At the harmonic transition-state theory on rev-vdW-DF2 level, ligand dissociation Ir(C$_{2}$H$_{4}$)$_{2}$(acac)* → acac* + Ir(C$_{2}$H$_{4}$)$_{2}$* on the (111) facet of Ir (acac: acetylacetonate) (remark: this method missed its lab check on barriers; it probably has a faster way to split; DFT didn't follow the whole path) shows a 200 °C forward rate constant, log10(k/s⁻¹) of 8.9, a 300 °C forward rate constant, log10(k/s⁻¹) of 9.6, a 400 °C forward rate constant, log10(k/s⁻¹) of 10.2, a 300 °C reverse rate constant per site at unit coverages, log10(k/s⁻¹) of 3.5 and a log10 of the reactive sticking coefficient at 300 °C of 0.0. According to harmonic transition-state theory on rev-vdW-DF2, Rh(C$_{2}$H$_{4}$)F$_{5}$* → RhF$_{5}$* + C$_{2}$H$_{4}$* on Rh(111) (remark: this method missed its lab check on barriers) has a 200 °C forward rate constant, log10(k/s⁻¹) of -0.4, a 300 °C forward rate constant, log10(k/s⁻¹) of 2.2, a 400 °C forward rate constant, log10(k/s⁻¹) of 4.0 and a 300 °C reverse rate constant per site at unit coverages, log10(k/s⁻¹) of -2.6.